{"formula": "wurtzite GaN", "case": "complex formed by Mn on the Ga site and a N vacancy defect (MnGa–VN), charge +1, spin 2, about Cs symmetry, nucleus: Ga with 4 N at 1.93 to 1.95 Å, 3.23 Å from the atom with the most spin, mean of 2 alike", "xc": "hybrid DFT (HSE06)", "remark": "the isotropic part lacks core polarization", "isotropic ⁶⁹Ga hyperfine coupling a [MHz]": 16.1, "axial ⁶⁹Ga hyperfine coupling b (A∥ = a + 2b) [MHz]": 1.27}